According to r2SCAN, GdOs2Si2 (I4/mmm) has an electronic DOS in a window of about ±0.4 eV centered on the Fermi energy of 0.506 states/eV per atom, a spin polarization P close to the Fermi level of -4.65 % and a largest atomic spin magnetic moment of 7.132 μB.
At the HISS level, ordered Sn0.2Ge0.8 (I41/a) shows an electronic DOS in a window of about ±0.4 eV centered on the Fermi energy of 0.003 states/eV per atom.
At the r2SCAN level, IrPt6Ag (P4/mmm) shows an electronic DOS in a window of about ±0.4 eV centered on the Fermi energy of 1.221 states/eV per atom.
At the SG4 level, Se substituting for Te in Sc7Te (Cmcm) (1 in 4) shows an electronic DOS in a window of about ±0.4 eV centered on the Fermi energy of 1.346 states/eV per atom.